Calculated properties

The Sn_Ga defect (site 1 of 3) in GaFe in R-3m (1 in 13) was studied in PBEsol+DMFT, where its largest long-lived d-shell local moment in the paramagnetic state equals 1.824 μ_B and its largest instantaneous d-shell moment m_inst equals 2.311 μ_B.